DFT results

B4As3N (P-43m) was studied in MACE-MPA-0+D3(BJ) (machine-learned potential), where its mixing enthalpy with respect to F-43m BN and F-43m BAs equals 415.8 meV atom⁻¹. AsB2N (P-4m2, tetragonal) was studied in RPA@r2SCAN, where its mixing enthalpy with respect to F-43m BN and F-43m BAs equals 766.6 meV atom⁻¹.